Calculated properties

At the r2SCAN+rVV10 level, Al0.75Sc0.25N:Ti,C (layered hexagonal, planarity enforced, Ti = 8.33% of cations, C = 8.33% of anions) (0 GPa, Al32Sc12Ti4C4N44 quasirandom supercell, single configuration) shows a mean Bader charge of Al of 2.51 e, a mean Bader charge of Ti of 1.98 e, a mean Bader charge of Sc of 1.87 e, a mean Bader charge of N of -2.28 e and a mean Bader charge of C of -2.53 e.
At the r2SCAN+rVV10 level, sphalerite-structure AlN:(Be,Sn) with 25 at.% Be and 25 at.% Sn relative to all cations (0 GPa, Al24Be12Sn12N48 quasirandom supercell, single configuration) shows a mean Bader charge of Al of 2.49 e, a mean Bader charge of Sn of 1.98 e, a mean Bader charge of Be of 1.73 e and a mean Bader charge of N of -2.17 e.